sulphur (S) (C2/m) was studied in PBEsol (remark: doubtful: the k-mesh, or the interpolation on it, may be too coarse), where its density of states within about 0.2 eV of the Fermi level equals 0.170 states/eV per atom and its mean Fermi velocity equals 5.798 10⁵ m/s.
NbHfSTe₃ (P3m1) was studied in vdW-DF-cx, where its density of states within about 0.2 eV of the Fermi level equals 0.630 states/eV per atom.
Co2Pt2PdNi (C2/m) (at 1.5 GPa) was studied in LDA, where its density of states within about 0.2 eV of the Fermi level equals 1.153 states/eV per atom, its spin polarisation near the Fermi level equals -54.61 % and its largest spin moment on one atom equals 1.869 μB.
Within PBEsol, MgHg₂Se₃ (Immm) (using the MgCd₂Se₃ cell parameters) is found to have a density of states within about 0.2 eV of the Fermi level of 0.345 states/eV per atom.
IrRh₂Al₃ (Cmmm) was studied in PW91, where its density of states within about 0.2 eV of the Fermi level equals 0.309 states/eV per atom.
An ultrathin sheet of tantalum diselenide (TaSe₂) (isotropic in-plane strain of +1.2%) was studied in PBE+SOC, where its density of states within about 0.2 eV of the Fermi level equals 0.754 states/eV per atom.
MgNiH₂ (P4/mmm) (biaxial ε∥ = +2%, (001) plane) was studied in r²SCAN+rVV10, where its density of states within about 0.2 eV of the Fermi level equals 0.171 states/eV per atom and its mean Fermi velocity equals 7.984 10⁵ m/s.
Within PBEsol, In₂NAs (P3m1) is found to have a density of states within about 0.2 eV of the Fermi level of 0.195 states/eV per atom.